First-principles data

Q: What does r²SCAN+rVV10//rev-vdW-DF2 give for the surface reaction RuO₃_ads → RuO₂_ads + O_ads on Ru(0001) with 7.9 × 10¹⁴ cm⁻² of preadsorbed CO (A = 1.02 nm²) (remark: the same calculation in rev-vdW-DF2 missed its lab check on clean surfaces' barriers)?
A: The activation barrier from the adsorbed reactant is 0.13 eV, the reverse activation barrier from the separately adsorbed products is 1.03 eV and the energy of the transition state less that on the clean surface, both relative to the gas is 0.84 eV.

Q: What does r²SCAN-D4/SMD//B3LYP-D4 give for the aqueous cleavage of the Hf-N bond of Hf(OH)3-NH2 (a cluster model of the oxidised surface of a nitride of Hf) by HF with H3O⁺ (3 further explicit waters, etchant at 1 mol/L, its parts already together, a path on which the metal first binds the new group) (remark: this method missed its lab check; the change with temperature is unreliable; the metal has fewer neighbors than in many solids, so may react far more easily than its film; the metal may hold too few waters; ωB97M-V's barriers on metals are below measured ones)?
A: The log10 of the Eyring rate per bond in s⁻¹ (80 °C, 1 mol/L of preassociated etchant) is 5.4.

Q: What does DD-r²SCAN give for interstitial oxygen in baddeleyite (ZrO₂) (most favourable atomic arrangement for each defect charge) (remark: not checked against measurements)?
A: The transition level above valence band (0/-2) is 2.81 eV, the pressure coefficient of the transition level's height above the valence band (0/-2) is -1 meV/GPa and the pressure coefficient of the transition level's depth below the conduction band (0/-2) is 3 meV/GPa.

Q: What does PBEsol on HSE06 geometries give for a pair made of a nitrogen dopant on an oxygen site and an interstitial hydrogen atom in β-Ga₂O₃ (C2/m) (charge +1, spin 1/2, on the O site with 3 Ga at a mean 1.87 Å, about C1 symmetry, nucleus: N with 3 Ga at 1.87 to 1.96 Å, part of the defect and with the most spin) (remark: this charge is never the stable one)?
A: The isotropic ¹⁴N hyperfine coupling a is 25.4 MHz, the axial ¹⁴N hyperfine coupling b (A∥ = a + 2b) is 37.2 MHz, the quadrupole coupling eQVzz/h of ¹⁴N is 3.42 MHz and the net spin on the atom (in its Voronoi cell) is 0.796 electrons.

Q: What does HSE06 on r²SCAN geometries give for an O atom (bonded to 1 Ga and 3 Zn; 3.65 Å from the defect) at an O vacancy holding two H (charge +2; as one H on metal and a hydroxyl; the missing O was bonded to 2 In and 2 Zn; nearest metals In at 2.0 Å, Zn at 2.5 Å, In at 2.8 Å, Zn at 3.1 Å and Zn at 3.5 Å) in amorphous 1:1:2 indium-gallium-zinc oxide (remark: such values missed their lab check; a learned potential made the glass)?
A: The quadrupole coupling C_Q of ¹⁷O is -3.78 MHz.

Task: estimate the r²SCAN-D4//ωB97X-D3(BJ) result for the gas-phase dissociation C4F10 → n-C3F7 + CF3 (parent molecule: decafluorobutane) (remark: not checked against measurements).
Answer: bond dissociation energy at 0 K 3.52 eV

Task: estimate the PBEsol on r²SCAN+rVV10 geometries result for a (100)-oriented TiO₂/SiO₂ superlattice in the rutile structure (2 and 2 cation planes in turn, stress-free, space group Pmn21, the ideal rutile cell's axes) (remark: this method missed its lab check).
Answer: optical permittivity along a 5.06, optical permittivity along b 5.13 and optical permittivity along c 6.56

Q: What does a collision-limit estimate on r²SCAN-D4//PBE0-D3(BJ) give for the gas-phase reaction Sn(NEtMe)2 → Sn(NEtMe) + NEtMe (remark: not checked against measurements)?
A: The log10 of an upper bound on the high-pressure rate constant in s⁻¹ (200 °C) is -4.7, the log10 of an upper bound on the high-pressure rate constant in s⁻¹ (300 °C) is -0.3 and the log10 of an upper bound on the high-pressure rate constant in s⁻¹ (400 °C) is 2.8.

Task: estimate the PBEsol ΔSCF on r²SCAN+rVV10 geometries result for a Cl atom (in Cl3Si; bonded to Si) of the adsorbed product of the step O-H* + SiCl4 → O-SiCl3* + HCl on hydroxylated (1̄11) surface of monoclinic HfO₂ with 2.3 terminal and 2.3 bridging OH groups per nm² (surface coverage 0.76 nm⁻²) (remark: not checked against measurements; the product may have lower forms).
Answer: core-level Cl 2p3/2 binding-energy shift (relative to Cl bonded to Si in gaseous SiCl4) -3.21 eV

Q: What does ωB97M-V/SMD//B3LYP-D4 give for aqueous-phase scission of the silicon–oxygen bond in SiF₃-OSi(OH)₃ (a molecular model for SiO₂) by NH₃ (associative attack at 1 molar etchant, with 3 more water molecules included explicitly) (remark: this method missed its lab check)?
A: The gas-phase electronic part of the Gibbs energy barrier at 25 °C is -9.0 kJ/mol, the continuum solvation part of the Gibbs energy barrier at 25 °C is 100.1 kJ/mol, the zero-point part of the Gibbs energy barrier at 25 °C is -12.6 kJ/mol, the thermal enthalpy part of the Gibbs energy barrier at 25 °C is 3.9 kJ/mol and the entropic (-TΔS) part of the Gibbs energy barrier at 25 °C is -9.6 kJ/mol.

Q: What does r²SCAN on HSE06 geometries give for an interstitial zirconium atom in diamond cubic Si (Fd3̄m) (charge +2, spin 1, about C3v symmetry, nucleus: Si with 4 Si at 2.35 to 2.36 Å, 5.97 Å from the atom with the most spin, mean of 3 alike) (remark: the isotropic part lacks core polarization)?
A: The isotropic ²⁹Si hyperfine coupling a is -6.39 MHz and the axial ²⁹Si hyperfine coupling b (A∥ = a + 2b) is -0.35 MHz.

Q: What does HSE06 on r²SCAN geometries give for an O atom (bonded to 3 In; 3.05 Å from the defect) at interstitial H (charge -1; as a hydroxyl; nearest metals Zn at 2.4 Å, Zn at 2.4 Å, Zn at 2.6 Å, In at 2.6 Å and In at 2.7 Å) in amorphous 3:1:2 indium-gallium-zinc oxide (remark: such values missed their lab check; a learned potential made the glass; it may ionize in a larger cell; metals trap two of the electrons, and in HSE06 such forms are almost never as stable as charge +1)?
A: The quadrupole coupling C_Q of ¹⁷O is 6.34 MHz.

Q: What does HSE06 on r²SCAN geometries give for an O atom (bonded to 2 In and 1 Ga; 2.87 Å from the defect) at an O vacancy holding one H (charge +1; as H on metal; the missing O was bonded to 1 In and 2 Ga; nearest metals Ga at 1.7 Å, In at 2.2 Å, Ga at 2.8 Å, In at 3.4 Å and Ga at 3.6 Å) in a-InGaO (In:Ga = 1:1) (remark: such values missed their lab check; a learned potential made the glass; includes a lasting rearrangement of the glass)?
A: The quadrupole coupling C_Q of ¹⁷O is 5.57 MHz.

Task: estimate the HSE06 hybrid DFT result for a cadmium dopant on a bismuth site in orthorhombic SrBi₂Ta₂O₉ (Cmc2₁) (remark: this charge state isn't settled).
Answer: distance from the Cd atom to its nearest neighbour, O (charge +1) 2.19 Å, displacement of the Cd atom from the lattice site (charge +1) 0.22 Å, distance from the Cd atom to its nearest neighbour, O (charge -1) 2.25 Å and displacement of the Cd atom from the lattice site (charge -1) 0.14 Å

Q: What does PBEsol on rescaled r²SCAN geometries (VASP) give for cadmium on a boron site at a coherent twin boundary (CTB) on (111) in BP (F4̄3m) (rotational twin, defect charge q = -1) (remark: not checked against measurements; uncertain by about 0.005 eV from the potential step across the fault)?
A: The segregation energy (on the site nearest the fault plane, negative if bound, from the side of the polar fault on which the guest's energy is lower) is -0.191 eV.

Task: estimate the r²SCAN+rVV10 result for polar orthorhombic (Pca21) HfO₂ with Sc on 6.25% of the cation sites and compensating vacancies on 1.56% of the O sites ((001) growth plane, 0% biaxial strain, disorder represented by a single quasi-random Hf₃₀Sc₂O₆₃ supercell) (remark: not checked against measurements).
Answer: lattice constant a 5.224 Å, lattice constant b 5.019 Å and lattice constant c 5.055 Å

Task: estimate the r²SCAN+rVV10 result for a Cl atom (in Cl3H3HfO4Ta; bonded to Hf; accepting an H bond from O; one of 3 alike) of the adsorbed product of the step Ta-O-H* + HfCl4 → Ta-O-HfCl3* + HCl (earlier: TaCl5 binds at O-H and loses Cl as HCl, then H2O replaces the grafted group's Cl with OH, releasing HCl (four times)) on OH-terminated α-cristobalite SiO₂(101) bearing 4.9 single Si–OH groups per square nanometer (surface coverage 0.61 nm⁻²) (remark: the product may have lower forms).
Answer: bond length Cl-Hf 2.38 Å, hydrogen-bond length from H to its acceptor (accepted from O) 2.51 Å and height above the adsorbate-free surface's top heavy atom 0.9 Å

Task: estimate the r²SCAN+rVV10 result for a wurtzite AlN(0001) capacitor with short-circuited Pt(111) electrodes (MFM stack with abrupt interfaces, single-domain FE of 8 cation layers, FCC platinum strained to the FE lattice, first layer at the contact with P directed away from the metal) (remark: not checked against measurements; an electrode reconstructed).
Answer: density of states at the Fermi level in cation plane 1 0.0067 per eV per cation, density of states at the Fermi level in cation plane 2 0.0013 per eV per cation, density of states at the Fermi level in cation plane 3 0.00014 per eV per cation, density of states at the Fermi level in cation plane 4 3e-05 per eV per cation, density of states at the Fermi level in cation plane 5 8.9e-05 per eV per cation and density of states at the Fermi level in cation plane 6 0.00051 per eV per cation

Q: What does RPBE give for an O vacancy near the interface of orthorhombic Hf₀.₅Zr₀.₅O₂(100) on amorphous SiO₂ (5.0 Å into the amorphous SiO2 from interface 1, total charge 0, reaction: Si-Si + a free H atom → Si• + H-Si, or a bridge of H) (remark: one path at one site in one model; may include a change elsewhere in the stack; not checked against measurements)?
A: The reverse barrier is 1.52 eV.

Task: estimate the ωB97M-V//ωB97X-D3(BJ) result for gaseous Mo(PhEt)2⁺ (cation of: bis(ethylbenzene)molybdenum).
Answer: ground-state spin multiplicity 2

Q: What does r2SCAN meta-GGA give for a freestanding [101̄0]-oriented nanowire, 0.44 nm in diameter, of MoP (P6̄m2) (6 atoms/cell, cell formula Mo₃P₃)?
A: The share of the bulk's bonds lost in the ideal cut (bonds of up to 2.94 Å) is 56 % and the share of undercoordinated atoms in the ideal cut is 100 %.

Task: estimate the r²SCAN+rVV10 result for the reaction [C6H6N]* + HfCl4 → Cl* + [C6H6N]HfCl3 at a full inhibitor layer of aniline (bound by aniline → C6H6N* + ½ H2; 4.5 per nm²) on TiN(100) (clean surface) (supercell area of 1.78 nm²) (remark: not checked against measurements; other bonds change too).
Answer: reaction energy (from the separated reactants to the separated products) 1.26 eV

Q: What does DFT-LDA give for germanium-doped ZrO₂, monoclinic P21/c polymorph, 6.25% cation-site doping (lattice-matched to the polar phase's (111) plane under +2% biaxial strain, own minimum-energy orientation, cation disorder from a single Zr₃₀Ge₂O₆₄ SQS) (remark: not checked against measurements; the polar phase is strongly distorted)?
A: The energy relative to the polar Pca21 film is 0.1 meV per formula unit.

Q: What does PBE0-D3(BJ)/SMD//B3LYP-D4 give for the aqueous cleavage of the Si-N bond of Si(OH)3-N(SiH3)2 (a cluster model of silicon nitride) by HO2⁻ (keeping its O-O bond) (3 further explicit waters, etchant at 1 mol/L, associative path) (remark: this method missed its lab check; the change with temperature is unreliable; ωB97M-V's Si-N barriers are far below those from measured etch rates)?
A: The log10 of the Eyring rate per bond in s⁻¹ (80 °C, 1 mol/L of etchant) is 1.3.